gaseous [Zr(nPr)4]2 | PBE0-D3(BJ) | r_min(Zr–C), centre to ligand: 2.238 Å | r_max(Zr–C), central atom to ligand: 2.457 Å | q_IAO of the central Zr: 1.32 e | Q_Bader of the central Zr: 2.17 e | distance between the two central atoms: 3.151 Å
gaseous ZrCp2Cl⁻, singlet, anion of: chlorobis(cyclopentadienyl)zirconium | ωB97X-D3(BJ) (remark: a ground state's spin is unsure) | distance from the Zr centre to the nearest ligand C atom: 2.380 Å | longest Zr–C distance from the central atom to a ligand: 2.525 Å | r(Zr-Cl): 2.523 Å | Cl–Zr–Cp(centroid) angle: 111 deg | ∠Cp–Zr–Cp: 139 deg
gaseous ZrCpMe, name: (cyclopentadienyl)(methyl)zirconium | ωB97X-D3(BJ) | distance from the Zr centre to the nearest ligand C atom: 2.272 Å | longest Zr–C distance from the central atom to a ligand: 2.561 Å | C–Zr–Cp(centroid) angle: 170 deg
gaseous ZrCp2(OtBu)2 | PBE0-D3(BJ) | r_min(Zr–C), centre to ligand: 2.565 Å | r_max(Zr–C), central atom to ligand: 2.583 Å | Zr-O internuclear separation (center-ligand): 1.931 Å | q_IAO of the central Zr: 1.44 e | Q_Bader of the central Zr: 2.39 e
gaseous ZrCpCl2⁻, triplet, anion of: dichloro(cyclopentadienyl)zirconium | ωB97X-D3(BJ) (remark: a ground state's spin is unsure) | distance from the Zr centre to the nearest ligand C atom: 2.413 Å | longest Zr–C distance from the central atom to a ligand: 2.499 Å | distance from the Zr centre to the nearest ligand Cl atom: 2.484 Å | longest Zr–Cl distance from the central atom to a ligand: 2.496 Å | angle Cl-Zr-Cl: 108 deg | minimum chlorine–zirconium–cyclopentadienyl angle: 122 deg
gaseous Zr(MeCp)2(OMe)⁻, singlet, anion of: methoxobis(methylcyclopentadienyl)zirconium | ωB97X-D3(BJ) (remark: more diffuse functions might bind the anion more) | distance from the Zr centre to the nearest ligand C atom: 2.368 Å | longest Zr–C distance from the central atom to a ligand: 2.605 Å | r(Zr-O): 2.023 Å | MeCp-Zr-MeCp angle: 132 degrees | smallest MeCp-Zr-O angle: 109 degrees | largest MeCp-Zr-O angle: 119 degrees
gaseous Zr(CH2Ph)Cl3⁻, doublet, rearranged, anion of: (benzyl)trichlorozirconium | ωB97X-D3(BJ) | Zr-C distance (min.): 2.292 Å | Zr-Cl distance (min.): 2.422 Å
one Zr atom on free-standing graphene with a divacancy whose 4 rim atoms are alternately substituted by N and O, most stable binding configuration | r2SCAN+rVV10 | shortest zirconium–carbon distance: 2.14 Å